{"compound": "WRuNi2", "space_group": "P4/mmm, #123", "method": "LDA", "density of states within about 0.2 eV of the Fermi level [states/eV per atom]": 0.679, "mean Fermi velocity [10⁵ m/s]": 2.913}
{"compound": "Ag2SnH6", "space_group": "P-3m1, #164", "method": "r2SCAN", "density of states within about 0.2 eV of the Fermi level [states/eV per atom]": 0.103}